{"formula": "a-In-Ga-O (cation ratio In:Ga = 2:1)", "case": "O atom (bonded to 1 In and 2 Ga; 3.85 Å from the defect) at an O vacancy holding one H (charge -1; as H on metal; the missing O was bonded to 4 In; nearest metals In at 2.1 Å, In at 2.2 Å, In at 2.3 Å, In at 2.4 Å and Ga at 2.7 Å)", "xc": "DFT-r2SCAN", "remark": "such values missed their lab check; a learned potential made the glass; it may ionize in a larger cell; metals trap two of the electrons, and in HSE06 such forms are almost never as stable as charge +1", "C_Q(¹⁷O) [MHz]": 4.63, "asymmetry parameter of the nuclear quadrupole interaction": 0.15}
{"formula": "amorphous In-Zn oxide (In:Zn = 1:5)", "case": "O atom (bonded to 4 Zn; 2.81 Å from the defect) at interstitial H (charge -1; as a hydroxyl; nearest metals Zn at 2.3 Å, Zn at 2.3 Å, Zn at 2.5 Å, Zn at 2.5 Å and In at 2.6 Å)", "xc": "DFT-r2SCAN", "remark": "such values missed their lab check; a learned potential made the glass; it may ionize in a larger cell; metals trap two of the electrons, and in HSE06 such forms are almost never as stable as charge +1", "C_Q(¹⁷O) [MHz]": -0.83, "asymmetry parameter of the nuclear quadrupole interaction": 0.59}